Calculated properties

When NbMn8Ru3 in P3m1 is calculated with AM05, the density of states within about 0.4 eV of the Fermi level is 1.166 states/eV per atom. When Pt substituting for Au (5-fold site) in La2PdAu3Ge4 in P4mm (1 in 12) is calculated with WC, the density of states within about 0.4 eV of the Fermi level is 0.391 states/eV per atom. We ran r²SCAN on PrY3Cu8P8 in I4mm and found that its density of states within about 0.4 eV of the Fermi level is 0.276 states/eV per atom, its spin polarisation near the Fermi level is 25.19 % and its largest spin moment on one atom is 2.056 μB. We ran r2SCAN+rVV10 on W substituting for V in VCr2AlB4 in Pmmm (1 in 4) and found that its density of states within about 0.4 eV of the Fermi level is 0.358 states/eV per atom.